crystal	system	theory	result
rock salt MgO	+2% (110) biaxial strain	DFT (PBEsol)	strain energy 8.109 meV atom⁻¹; mean biaxial stress (tension positive) 7.140 GPa
body-centered tetragonal In	under +1.5% shear between [001] and [100]	PET-MAD-S 1.6 (machine-learned potential)	strain energy 0.051 meV atom⁻¹; stress in shear 0.048 GPa